Calculated properties

## gas-phase reaction SiH2Br2 → SiBr2 + H2
ωB97M-V//PBE0-D3(BJ) results
remark: not checked against measurements
molar reaction enthalpy at 298 K: 135.8 kJ/mol

## ligand redistribution MoOF₄(g) + BH₃(g) → MoH(O)F₃(g) + BH₂F(g)
PBE0-D3(BJ)//ωB97X-D3(BJ) results
remark: not checked against measurements
ΔH of reaction at 298 K: -38.7 kJ/mol

## gas-phase reaction SiI3OCH(CH3)2 → CH3CHCH2 + SiI3OH
RPBE//PBE0-D3(BJ) results
remark: not checked against measurements
molar reaction enthalpy at 298 K: 29.8 kJ/mol

## the gas-phase reaction Zr(MeCp)(OiPr)3 → Zr(MeCp)(OH)(OiPr)2 + propene
ωB97M-V//PBE0-D3(BJ) results
remark: not checked against measurements
enthalpy change of the reaction at 298 K: 71.6 kJ/mol
Gibbs free energy of reaction at 298 K and 1 bar: 16 kJ/mol
Gibbs free energy of reaction at 500 K and 1 bar: -25 kJ/mol
Gibbs free energy of reaction at 700 K and 1 bar: -66 kJ/mol

## gas-phase reaction Hf(CH3)2Cp2 + Si(NH2)4 → Hf(CH3)(NH2)Cp2 + Si(CH3)(NH2)3, second reactant: a molecular model of an amino group; surface modeled: silicon nitride
r2SCAN-D4//ωB97X-D3(BJ) results
remark: not checked against measurements
ΔH of reaction at 298 K: -37.0 kJ/mol

## gas-phase reaction SiCl2(CH3)2 → C2H6 + SiCl2
ωB97M(2)//PBE0-D3(BJ) results
remark: not checked against measurements
molar reaction enthalpy at 298 K: 213.7 kJ/mol

## vapor-phase oxidative addition (OA) step MoI₄ + HCl → MoHClI₄
ωB97M-V//ωB97X-D3(BJ) results
remark: this method missed its lab check on transition metals' reaction enthalpies
ΔH of reaction at 298 K: 123.5 kJ/mol
ΔG of reaction at 100 °C and 1 bar: 173.5 kJ/mol
ΔG of reaction at 200 °C and 1 bar: 186.7 kJ/mol
ΔG of reaction at 300 °C and 1 bar: 199.7 kJ/mol
ΔG of reaction at 400 °C and 1 bar: 212.5 kJ/mol

## ligand redistribution AlH(CH₃)₂(g) + Al(C₂H₅)₃(g) → Al(C₂H₅)(CH₃)₂(g) + AlH(C₂H₅)₂(g)
CCSD(T)//ωB97X-D3(BJ) results
remark: not checked against measurements
ΔH of reaction at 298 K: 0.5 kJ/mol

## ligand redistribution WOCl₄(g) + Zn(C₂H₅)₂(g) → WO(C₂H₅)Cl₃(g) + Zn(C₂H₅)Cl(g)
r2SCAN-D4//ωB97X-D3(BJ) results
remark: not checked against measurements
ΔH of reaction at 298 K: -66.3 kJ/mol

## oxidative addition [Rh(Me-amd)(CO)] + NH₃ → [RhH(Me-amd)(NH₂)(CO)] in the gas phase, Me-amd: N,N'-dimethylacetamidinate
ωB97M-V//ωB97X-D3(BJ) results
remark: this method missed its lab check on transition metals' reaction enthalpies; a species has a lower, rearranged form
ΔH of reaction at 298 K: -24.9 kJ/mol
ΔG of reaction at 100 °C and 1 bar: 31.2 kJ/mol
ΔG of reaction at 200 °C and 1 bar: 46.4 kJ/mol
ΔG of reaction at 300 °C and 1 bar: 61.5 kJ/mol
ΔG of reaction at 400 °C and 1 bar: 76.3 kJ/mol

## gas-phase reaction SeH(NMe2) → SeH2 + MeN=CH2
ωB97M-V//PBE0-D3(BJ) results
remark: not checked against measurements
enthalpy change of the reaction at 298 K: 20.7 kJ/mol
Gibbs free energy of reaction at 298 K and 1 bar: -27 kJ/mol
Gibbs free energy of reaction at 500 K and 1 bar: -59 kJ/mol
Gibbs free energy of reaction at 700 K and 1 bar: -91 kJ/mol

## the gas-phase reaction Co(iPr-amd)2 + H2 → CoH(iPr-amd) + HiPr-amd, iPr-amd: N,N'-diisopropylacetamidinato
r2SCAN-D4//PBE0-D3(BJ) results
remark: not checked against measurements
enthalpy change of the reaction at 298 K: 144.0 kJ/mol

## gas-phase reaction Si(CH3)3(OC(CF3)(CHC(CF3)(O))) → Si(CH3)3(OH) + CF3CCC(CF3)O
rev-vdW-DF2//PBE0-D3(BJ) results
remark: not checked against measurements
molar reaction enthalpy at 298 K: 190.2 kJ/mol

## gas-phase reaction Zn(N(CH3)2)(C2H5) → Zn(N(CH3)2) + C2H5
rev-vdW-DF2//PBE0-D3(BJ) results
remark: not checked against measurements
molar reaction enthalpy at 298 K: 267.5 kJ/mol

## gas-phase reaction AsH2I → AsH + HI
r2SCAN-D4//PBE0-D3(BJ) results
remark: not checked against measurements
enthalpy change of the reaction at 298 K: 199.2 kJ/mol

## MoBr₃ + SiH₃Br abstraction channel of the gas-phase MoBr₄ + SiH₃ reaction
PW6B95-D3(BJ)//ωB97X-D3(BJ) results
remark: the same calculation in ωB97M-V missed its lab check on transition metals' reaction enthalpies
ΔH of reaction at 298 K: -99.2 kJ/mol

## the gas-phase reaction Al(dmap)I2 → Al(CH3N(CH2)CH2CH(CH3)O)I + HI, dmap: 1-dimethylamino-2-propoxide
rev-vdW-DF2//PBE0-D3(BJ) results
remark: not checked against measurements
molar reaction enthalpy at 298 K: 256.1 kJ/mol

## gas-phase reaction SiH3(OiPr) → SiH2 + iPrOH
PBE0-D3(BJ) results
remark: not checked against measurements
enthalpy change of the reaction at 298 K: 316.8 kJ/mol
reaction entropy at 298 K and 1 bar: 153 J/(mol K)

## gas-phase reaction IrF5 + SiH4 → IrHF4 + SiH3F
PBE0-D3(BJ) results
remark: not checked against measurements; spin-orbit coupling is treated only roughly; a ground state's spin is unsure
enthalpy change of the reaction at 298 K: -267.9 kJ/mol
reaction entropy at 298 K and 1 bar: 6 J/(mol K)

## gas-phase reaction Li(iPr-amd) + H2O → Li(OH) + HiPr-amd, iPr-amd: N,N'-diisopropylacetamidinato
r2SCAN-D4//PBE0-D3(BJ) results
remark: not checked against measurements
enthalpy change of the reaction at 298 K: 37.4 kJ/mol

## gas-phase reaction Ir(CH2CHCHCH2)Cp → Ir(CH2CHCHCH)Cp + H
r2SCAN-D4//PBE0-D3(BJ) results
remark: not checked against measurements
molar reaction enthalpy at 298 K: 393.1 kJ/mol

## the gas-phase reaction BMe2(nBu) → BHMe2 + C4H8, C4H8: 1-butene
r2SCAN-D4//PBE0-D3(BJ) results
remark: not checked against measurements
enthalpy change of the reaction at 298 K: 132.2 kJ/mol

## the gas-phase reaction Al(CH3CH(CH2)CH3)2(dmap) → Al(CH3NCH2CH(CH3)O)(CH3CH(CH2)CH3)2 + CH3, dmap: 1-dimethylamino-2-propoxide
ωB97M(2)//PBE0-D3(BJ) results
remark: not checked against measurements
molar reaction enthalpy at 298 K: 334.1 kJ/mol

## gas-phase reaction Hf(CH3O)(MeCp)2(CH3) → Hf(MeCp)2(CH3) + CH3O
r2SCAN+rVV10//PBE0-D3(BJ) results
remark: not checked against measurements
molar reaction enthalpy at 298 K: 427.2 kJ/mol

## TaBr₄ + SiH₃Br abstraction channel of the gas-phase TaBr₅ + SiH₃ reaction
PBE0-D3(BJ)//ωB97X-D3(BJ) results
remark: the same calculation in ωB97M-V missed its lab check on transition metals' reaction enthalpies; strong spin-orbit coupling is left out
ΔH of reaction at 298 K: -108.3 kJ/mol

## gas-phase reaction Al(N(CH3)2)Br2 → AlBr2 + N(CH3)2
ωB97M(2)//PBE0-D3(BJ) results
remark: not checked against measurements
molar reaction enthalpy at 298 K: 389.4 kJ/mol

## gas-phase reaction Sn(tBu)(NMe2)3 + HF → Sn(tBu)F(NMe2)2 + HNMe2
r2SCAN-D4//PBE0-D3(BJ) results
remark: not checked against measurements
enthalpy change of the reaction at 298 K: -83.4 kJ/mol

## gas-phase reaction C2H6 → C2H4 + H2
optB88-vdW//PBE0-D3(BJ) results
remark: not checked against measurements
molar reaction enthalpy at 298 K: 126.4 kJ/mol

## gas-phase reaction ZrBr4 → ZrBr3 + Br
rev-vdW-DF2//PBE0-D3(BJ) results
remark: not checked against measurements
molar reaction enthalpy at 298 K: 417.2 kJ/mol

## MoO₂F₂ + SiHCl₃ → MoO₂(SiCl₃)F + HF (silylation, gas phase)
ωB97M-V//ωB97X-D3(BJ) results
remark: not checked against measurements; a species has a lower, rearranged form
ΔH of reaction at 298 K: 117.9 kJ/mol
ΔG of reaction at 100 °C and 1 bar: 122.2 kJ/mol
ΔG of reaction at 200 °C and 1 bar: 124.3 kJ/mol
ΔG of reaction at 300 °C and 1 bar: 126.5 kJ/mol
ΔG of reaction at 400 °C and 1 bar: 128.8 kJ/mol

## gas-phase reaction HF + Si(OCH3)(OSiH3)3 → Si(OH)(OSiH3)3 + CH3F, second reactant: a molecular model of a methoxy group; surface modeled: silica
PBE0-D3(BJ)//ωB97X-D3(BJ) results
remark: not checked against measurements
ΔH of reaction at 298 K: -0.1 kJ/mol

## gas-phase reaction SiH3N(CH3)2 → SiH2N(CH3)2 + H
RPBE//PBE0-D3(BJ) results
remark: not checked against measurements
molar reaction enthalpy at 298 K: 336.2 kJ/mol